Calculated properties

The (11-20) surface plane of MnZnO2 [P-6m2, hexagonal] (7.1 Å thin film) was studied in WC (remark: not the ground state), where its net magnetization equals 1.23 Bohr magnetons per atom.
The (001) surface of B20 CoGe [P213] (6.9 Å film) was studied in r²SCAN, where its net magnetization equals 0.43 Bohr magnetons per atom.
Within PBE+D2, the (0001) surface plane of α-cobalt metal [P6_3/mmc, hexagonal] (17.8 Å thin film) is found to have a net magnetization of 1.60 Bohr magnetons per atom.
rock-salt terbium mononitride was studied in WC, where its net magnetization equals 3.03 Bohr magnetons per atom. In the lab, TbN (Fm-3m) shows a saturation moment per atom of 3.15 μB (0 K).
A (10-10)-oriented slab of vanadium monophosphide (roughly 8 Å in thickness, outermost P sites occupied by Se) was studied in DFT-LDA (remark: doubtful), where its net magnetization equals 0.00 Bohr magnetons per atom.
Within r²SCAN0, K4MgNi3F12 [Im-3m, cubic] (remark: not the ground state) is found to have a net magnetization of 0.30 Bohr magnetons per atom.
2H-BaMnO3 [P63/mmc] was studied in r²SCAN, where its net magnetization equals 0.60 Bohr magnetons per atom.
The (100) surface plane of KCuMnS2 [I-4m2, tetragonal] (3.9 Å thin film) was studied in GGA-PBEsol, where its net magnetization equals 1.00 Bohr magnetons per atom.
iron monoaluminide [R-3m, rhombohedral] was studied in r²SCAN, where its net magnetization equals 0.38 Bohr magnetons per atom.
Within GGA-PBE, the (010) surface plane of CrZn2Te3 [Imm2, orthorhombic] (19.8 Å thin film) is found to have a net magnetization of 0.67 Bohr magnetons per atom.
The (10-10) surface of Co3Cu3Al2 [R-3m] (4.7 Å film) was studied in GGA-PBEsol, where its net magnetization equals 0.45 Bohr magnetons per atom.
Within GGA-PBEsol, the (110) surface plane of FeCoNi2 [Pmmm, orthorhombic] (8.0 Å thin film) is found to have a net magnetization of 1.44 Bohr magnetons per atom.
Within PBE+D3(BJ), NiPS3 [C2/m] (remark: not the ground state) is found to have a net magnetization of 0.39 Bohr magnetons per atom.
VAu4 [I4/m, tetragonal] was studied in GGA-PBEsol, where its net magnetization equals 0.36 Bohr magnetons per atom. Experimentally, VAu4 (I4/m) has a saturation moment per atom of 0.184 μB (Ni4Mo type).
TaTiO4 [Cmmm, orthorhombic] was studied in BLYP, where its net magnetization equals 0.11 Bohr magnetons per atom.
Within PW91, Fe2Co3 [I4/mmm, tetragonal] is found to have a net magnetization of 2.14 Bohr magnetons per atom.
Within vdW-DF, a two-dimensional (2D) nanosheet of MnZnCl4 [C2/m, monoclinic] (1-layer) is found to have a net magnetization of 0.83 Bohr magnetons per atom.
Within GGA-PBE, the (110) surface plane of MnFe2Co [P4mm, tetragonal] (4.0 Å thin film) is found to have a net magnetization of 2.75 Bohr magnetons per atom.
LuFeAlO4 [Cm, monoclinic] was studied in r²SCAN, where its net magnetization equals 0.57 Bohr magnetons per atom.
A (001)-oriented slab of chromium metal (roughly 10 Å in thickness, outermost Cr sites occupied by Co) was studied in GGA-PBE, where its net magnetization equals 0.40 Bohr magnetons per atom.
The (100) surface plane of BaCuCoAs2 [I-4m2, tetragonal] (8.3 Å thin film) was studied in PW91, where its net magnetization equals 0.17 Bohr magnetons per atom.
Ba2FeTaO6 [P4/mmm] was studied in r²SCAN (remark: not the ground state), where its net magnetization equals 0.47 Bohr magnetons per atom.
The (110) surface of FeGa [Pm-3m] (8.1 Å film) was studied in DFT-LDA, where its net magnetization equals 1.02 Bohr magnetons per atom.
The (100) surface plane of NdAu2Si2 [I4/mmm, tetragonal] (4.3 Å thin film) was studied in r²SCAN (remark: not the ground state), where its net magnetization equals 0.68 Bohr magnetons per atom.